Computed values

We ran r2SCAN+rVV10 on the reaction SiCl4(g) → SiCl3* + Cl* (dissociative adsorption) at two neighbouring atoms of a step's edge (bare Si and bare Si) on otherwise H-terminated Si(001)-(2×1) with nonrebonded SB steps (A = 4.73 nm² per surface cell) and found that its Si–Si distance for the bond formed in the reaction, in the product is 2.36 Å and its d(Cl-Si) of the new bond, product is 2.09 Å.